First-principles data

Task: estimate the r2SCAN ΔSCF on r2SCAN+rVV10 geometries result for a C atom (in C2H3O2; bonded to 3 H and C) of reacted acetic acid (split into C2H3O2 (on Y) and H (on O)) on C-type (bixbyite) Y2O3(111) without adsorbates (at a coverage of 0.52/nm²) (remark: its lab check passed, but had no case like this; other products may be lower).
Answer: C 1s core-electron binding energy (CEBE) from the adsorbate-free substrate's vacuum level on a scale anchored to one measured line 290.53 eV

Q: What does TASK give for an O vacancy with added F near the interface of orthorhombic Hf0.5Zr0.5O2(100) on amorphous SiO2 (0.7 Å from interface 1, on the orthorhombic Hf0.5Zr0.5O2 side) (remark: one site in one model; the same calculation in HSE06 missed its lab check)?
A: The defect charge transition energy (+1/0) above the valence band edge of orthorhombic Hf0.5Zr0.5O2 is 5.09 eV and the defect charge transition energy (0/-1) above the valence band edge of orthorhombic Hf0.5Zr0.5O2 is 5.13 eV.

Q: What does ωB97M-V/C-PCM//B3LYP-D4 give for the splitting of the SiH2-Si bond by HF2⁻ at a (100)-type edge atom of a water-solvated ten-atom silicon cage with dangling bonds saturated by hydrogen (associative pathway, 3 additional explicit waters, etchant concentration 1 mol/L) (remark: this method missed its lab check; the change with temperature is unreliable; rough, as its top isn't a saddle; B3LYP-D4 and ωB97M-V disagree, so the saddle may be misplaced)?
A: The log10(k_Eyring/s⁻¹) per bond at 80 °C with 1 mol/L etchant is -2.4.

Q: What does PBEsol + Landauer transport give for the asymmetric 61.9° grain boundary (1 -5 5)/(-7 -1 1) (Σ17) in fcc Cu (remark: the same calculation in r2SCAN missed its lab check)?
A: The Sharvin-corrected specific resistance is 0.144 fΩ m², the ⟨R⟩ for electrons impinging from the (1 -5 5) grain is 15.5 %, the ⟨R⟩ for electrons impinging from the (-7 -1 1) grain is 12.9 % and the Landauer–Büttiker conductance per unit area is 0.9825 ×10¹⁵ S/m².

Q: What does r2SCAN+rVV10 give for polar orthorhombic (Pca21) Hf0.5Zr0.5O2 with Sc on 6.25% of the cation sites, compensating vacancies on 1.56% of the O sites and uncompensated vacancies on 1.56% of the O sites (stress-free, one quasi-random Hf15Zr15Sc2O62 cell)?
A: The density ρ is 7.950 g/cm3 and the effective polar phonon frequency is 310 1/cm.

Task: estimate the r2SCAN+rVV10 result for an anatase TiO2 supercell of 8 formula units with 2 Sb substituting for Ti and 2 N for O (Pmm2 symmetry, lowest in energy of the configurations tested, relaxed at zero stress) (remark: not checked against measurements).
Answer: mean bond distance around Ti 1.957 Å, ECoN(Ti) 5.9, mean bond distance around Sb 2.008 Å and ECoN(Sb) 5.9

Q: What does rev-vdW-DF2 give for SiH3F on the Si-terminated (10-12) surface of NbSi2 (remark: some starts fell apart, so it may be short-lived)?
A: The adsorption-induced change in zero-point energy is 0 eV, the Bader charge on the adsorbate (net) is -0.55 e, the adsorption-induced work function change at a coverage of one adsorbate per 1.53 nm² is 0.05 eV and the highest-frequency harmonic mode of the adsorbate is 2138 1/cm.

Task: estimate the r2SCAN + transition-state theory with r2SCAN vibrations result for Ru on Si's site paired with one Si vacancy in Ru2Si (Pnma) (remark: this method missed its lab check on diffusion in compounds; its lowest form is Ru vacancy plus 2 × Ru on Si's site; a lower path may exist).
Answer: log10 of the defect diffusion coefficient along the c axis in cm²/s at 300 °C -32.7

Task: estimate the GGA-PBEsol result for the Al adatom on Al3Zr(111) (L12 structure, Al/Zr-terminated) (surface reconstruction not considered) (remark: the same calculation in r2SCAN missed its lab check on pure metals' adatoms).
Answer: migration barrier 0.32 eV and E_f + Em, stoichiometric, 300 °C 1.31 eV

Q: What does r²SCAN give for an O atom (bonded to 1 In, 1 Ga and 1 Zn; to 1 In, 2 Ga and 1 Zn without the defect; 2.27 Å from the defect) at an O vacancy (charge +2; the missing O was bonded to 1 Ga and 3 Zn; nearest metals Zn at 2.2 Å, Zn at 2.4 Å, Ga at 2.7 Å, Zn at 2.9 Å and In at 3.5 Å) in amorphous indium gallium zinc oxide with an atomic ratio of In:Ga:Zn = 1:2:1 (remark: not checked against measurements; a learned potential made the glass; without the cell's charged background, about 0.2 eV higher per unit of positive charge; with the core hole its sign may differ)?
A: The initial-state contribution to the O 1s binding energy shift from the average over O atoms in the defect-free film is -0.60 eV and the O 1s BE shift (initial state only, same atom, defective minus pristine) is -0.20 eV.

Task: estimate the LAK ΔSCF on r2SCAN geometries result for an O atom (neighbours Ga at 1.84 Å (which has 4 O), In at 2.13 Å (6 O), In at 2.27 Å (6 O); 3.88 Å from the defect) at an O vacancy holding one H (charge +1; as H on metal; the missing O was bonded to 1 In, 1 Ga and 1 Zn; nearest metals Ga at 1.8 Å, Zn at 2.0 Å, In at 2.5 Å, Zn at 3.3 Å and In at 3.8 Å) in amorphous indium gallium zinc oxide with an atomic ratio of In:Ga:Zn = 5:1:6 (remark: not checked against measurements; a learned potential made the glass; without the cell's charged background, about 0.2 eV higher per unit of positive charge).
Answer: O 1s XPS binding energy shift vs. the mean over O atoms in the defect-free film 0.16 eV

Q: What does r2SCAN+rVV10 give for a shorted capacitor of wurtzite Al0.75Sc0.25N (0001) between Zr-ended ZrN(111) electrodes (8 cation planes thick, ordered alloy with zigzag chains of the rarer cation, rock-salt ZrN strained to fit the film, abrupt single-domain model) (remark: this method missed its lab check; a band edge is near the Fermi level in r2SCAN+rVV10, so carriers may spill into the film; includes any change in the interface's bonding)?
A: The ΔΦB for electrons (P away from electrode − P toward electrode) is -1.21 eV, the ferroelectric modulation of the electron barrier height after scaling to a thick film (polarisation away from minus towards the electrode) is -1.14 eV and the λ_eff is -0.043 Å.